DFT results

compound	space group	case	theory	remark	result
monoclinic BiSbTe₃	P2/m, #10	silver interstitial, ordered alloy, elemental reference states for all atomic chemical potentials	rev-vdW-DF2 with HSE06 band edges	an unsure finite-size correction; a lower state may be missing; not checked against measurements	defect formation energy E^f for a mid-gap Fermi level 0.47 eV; stable charge state q at midgap EF 1 e
unsupported (111) nanosheet comprising 6 cationic layers of m-ZrO₂ (P21/c)	-	clean, 1 Si-for-Zr substitution per surface cell of 49 Å², dopants in the second cation layer	PBEsol on r²SCAN+rVV10 geometries	the same calculation in r2SCAN+rVV10 missed its lab check	silicon segregation energy ΔE_seg (zero at the film center, negative = more stable) -0.545 eV per Si
β-Si₃N₄(0001) (NH₂: 6.0 nm⁻², NH: 6.0 nm⁻²)	-	band of the antisymmetric N-H stretch of hydrogen-bonded NH2 bonded to Hf and Si (mixed with the N-H stretch of weakly hydrogen-bonded NH2 bonded to Hf and Si; one mode per cell) at the reacting site after the step N-H* + HfI4 → N-HfI3* + HI, 1.5 nm² supercell	PBEsol	not checked against measurements; the product may have lower forms	infrared intensity I⊥ (per cell, field perpendicular to the surface plane) 28 km/mol
gaseous NiBr2	-	name: nickel dibromide	r²SCAN-D4//ωB97X-D3(BJ)	not checked against measurements; this method's vertical and adiabatic electronic energies are in an impossible order, so at least one is poor	vertical IP 10.13 eV
ferroelectric orthorhombic hafnia	-	indium on the hafnium site, charge 0, spin 1/2, about C1 symmetry, nucleus: O with 2 Hf at 2.04 to 2.14 Å, 1 O at 2.32 Å and 1 In at 2.47 Å, with the most spin	r²SCAN on HSE06 geometries	a lower, rearranged state exists; the electron may be partly the host's own; in a test radical the isotropic part was over 25% off the all-electron value	isotropic ¹⁷O HFCC -67.1 MHz; ¹⁷O dipolar hyperfine coupling T (A∥ = a_iso + 2T) -77.2 MHz
clean InP(110)	-	reaction Ga(C2H5)3(g) → Ga(C2H5)2* + C2H5* (dissociative adsorption; Ga(C2H5)2 goes to the P atom and C2H5 to the In atom) at two bonded surface atoms (bare In and bare P), 1.47 nm² cell	RPBE//r²SCAN+rVV10	r2SCAN+rVV10 missed its lab check on barriers; a higher saddle may lie on the way	E_act (adsorbed reactants → TS) 0.33 eV; transition state energy ETS referenced to the non-interacting reactants 0.39 eV; reverse barrier height 0.55 eV
Hf(CpH)(NH2)Cl2 adsorbed on Hf/N-terminated HfN(100)	-	-	rev-vdW-DF2	-	longest C–C bond in the adsorbed species 1.54 angstrom; d(Hf–Cl) in the adsorbate 2.64 angstrom; d(Hf–N) in the adsorbate 2.21 angstrom
fluorinated (1̄11) facet of m-HfO₂ carrying 18.3 F per square nanometre	-	reaction Hf* + 4 F* + H2O(g) → Hf vacancy + HfF3(OH)(g) + HF(g) at a top Hf atom (originally bonded to 6 F; already out on the surface, 6.3 Å from its lattice site), with surface reconstruction, 1.31 nm² surface cell	ωB97M-V//r²SCAN+rVV10	r2SCAN+rVV10 missed its lab check on which materials etch; the surface has many rebuilt forms, and lower ones may exist; the surface is metastable, as it has a lower form	energy of the overall reaction per atom removed 3.04 eV